DFT results

## amorphous HfSiO4, one Ne atom, at one cell's bottleneck, in a ring of 4 Hf, 2 Si and 6 O atoms, centred 1.99 Å from the nearest atom of the undisturbed glass, closest contact Ne to O 2.41 Å
PBE0-D3(BJ) on r2SCAN+rVV10 geometries results
remark: not checked against measurements; a learned potential made the glass
energy barrier for permeation from the gas phase to the highest saddle point on the most favourable path through the glass: 0.60 eV
migration barrier from the lowest-energy site to the highest saddle point on the most favorable path through the glass: 0.70 eV